DFT results

HSE06 predicts that Y$_{Ge}$ in tetragonal GeO$_{2}$ (total magnetization (μB): 2 for q = +1, 1 for q = 0) (remark: such energies were too low in their lab check) has a vertical transition energy for radiative electron capture, initial charge state +1 of 2.39 eV and a vertical photoionisation energy for hole release from charge state +1 of 1.38 eV.